Simulation summary

## diamond cubic Si [Fd-3m], interstitial Fe next to interstitial H, charge +2, spin 3/2, about Cs symmetry, nucleus: Si with 1 H at 1.59 Å, 3 Si at 2.34 to 2.41 Å and 1 Fe at 2.47 Å, 2.47 Å from the atom with the most spin
HSE results
remark: rough, as it's sensitive to the k-mesh; the isotropic part lacks core polarization
isotropic HFCC of ²⁹Si: -6.13 MHz
b(²⁹Si) (A∥ = a + 2b): -3.08 MHz